[r2SCAN+rVV10] α-ThSiO₄(110) grown on wurtz-stannite Cu₂MgSiS₄(110): work of interfacial separation = 0.949 J/m^2, shortest distance across the interface = 1.98 Å, dipole-induced potential shift at the interface = -0.540 eV
[r2SCAN] amorphous SiO₂/HfO₂ gate stack with 75% Nb–25% Ge oxide dipole layer (remark: a learned potential made the glass): threshold voltage shift = -0.160 V, thickness gain = 3.22 Å, energy per cation relative to the crystalline oxide = 0.102 eV
[r2SCAN+rVV10 with HSE06 band edges] P-3m1 TiS2(0001) on R-3m Bi2Te3(0001): ΔE_v (TiS₂ relative to Bi₂Te₃) = -0.00266 eV, ΔE_c (TiS₂ relative to Bi₂Te₃) = 0.350 eV
[r2SCAN+rVV10] P6/mmm ScB2(10-11) on Aea2 Si2CN4(100): shortest distance across the interface = 1.66 Å, dipole-induced potential shift at the interface = -1.04 eV
[r2SCAN+rVV10 with HSE06 band edges] orthorhombic AlInN₂(010) [wurtzite (10-10)] on an antifluorite Li₂O(111) substrate: ΔE_v (AlInN₂ relative to Li₂O) = 1.56 eV, ΔE_c (AlInN₂ relative to Li₂O) = -2.60 eV
[r2SCAN with HSE06 band edges] PtRe/amorphous Al₂O₃ (remark: a learned potential made the glass; doubtful): p-SBH = 3.49 eV
[r2SCAN+rVV10] orthorhombic ScGe(010) grown on orthorhombic SrNb₆O₁₆(010) (remark: this method failed a lab check: work of separation): work of interfacial separation = 2.27 J/m^2
[r2SCAN+rVV10] Ba₄I₃Te₂ (Immm), partner: Ag(001): adhesion energy per unit area on Ag(001) calculated with r2SCAN+rVV10 = 1.06 J/m^2, wetting ratio W_ad/2γ with Ag(001) (r²SCAN+rVV10) = 0.41